Computed values

- BiCu₃Pd₄ [P4/mmm, tetragonal]: r²SCAN CIELAB lightness 82, colour parameter a* 0.00, color parameter b* 4, C* 4
- La₂O₂P₂RhRu [P-4m2, tetragonal]: r²SCAN ε″ (interband, 0.5 eV) 0.01, ε″ (interband, 0.75 eV) 0.61, ε″ (interband, 1 eV) 4.8, ε″ (interband, 1.25 eV) 6.5, ε″ (interband, 1.5 eV) 5.7, ε″ (interband, 2 eV) 12
- Br₅Rb₆ [C2/m, monoclinic]: HSE06 computed E_g 0.07 eV
- Al₉Ru₂Sr [P6/mmm, hexagonal]: r²SCAN (remark: metallic, and in good metals electrons carry most of the heat) K/G 1.97, compressional wave velocity 5.95 km s⁻¹, shear-wave speed c_s 3.28 km s⁻¹, average acoustic velocity 3.65 km s⁻¹, Debye temperature 408 K, theoretical minimum κ_L 0.98 W m-1 K-1